Computed values

ZrNbAl6 in C2/m / DFT-PBEsol / bulk modulus: 120 GPa
La2IrPd in Amm2 / HISS / calculated band gap: 0.00 eV
PbZn2HgS4 in I-42m / DFT-PBEsol (remark: doubtful: the cell and its end members may not have kept one structure) / energy of mixing from PbHg3S4 and PbZn3S4 in the I-42m structure: 6.783 meV/atom
tetragonal ZnAt₂ in No. 137 / r2SCAN+D3(BJ) / mean electron effective mass: 0.16 m_e
2H delafossite copper(I) aluminate, +2% biaxial strain in the (11-20) plane / DD-RSH-CAM / calculated band gap: 3.98 eV
MnAlO3 in R-3 / PBEsol+SOC (remark: not the ground state) / net magnetic moment: 0.80 μB/atom
triclinic HgGaI₄ in No. 2 / PET-MAD-S 1.6+D3(BJ) (machine-learned potential) (remark: without LO-TO splitting) / highest zone-center phonon frequency: 244 cm-1
tetragonal Cd₂Zn₃S₄Se in No. 119 / DFT (r2SCAN) / formation energy: -0.89 eV/atom
hexagonal TiNi₂Si in No. 194, on the lattice of ScNi2Si / SCAN / density of states within about 0.2 eV of the Fermi level: 0.845 states/eV per atom
MgAl2Te4 in P-42m / PET-OMat-S (machine-learned potential) / formation energy: -0.57 eV/atom
orthorhombic TiVCSi in No. 25 / vdW-DF2 / formation energy: -0.19 eV/atom
trigonal Ta₂TiWC₂ in No. 156 / MS-B86bl / formation energy: -0.51 eV/atom
hexagonal Mo₄InGeC₂ in No. 187 / DFT (r2SCAN) / density of states within about 0.2 eV of the Fermi level: 0.508 states/eV per atom
trigonal NbW₃Ti₂C₃ in No. 156, on the lattice of NbW3Mo2C3 / DFT (LDA) / density of states within about 0.2 eV of the Fermi level: 0.432 states/eV per atom
HfSeH2 in Pmn21 / PET-OMAD-S (machine-learned potential) / formation energy: -0.82 eV/atom
HfNi2Si2 in Fmmm / DFT-PBEsol / volume: 13.2 Å³/atom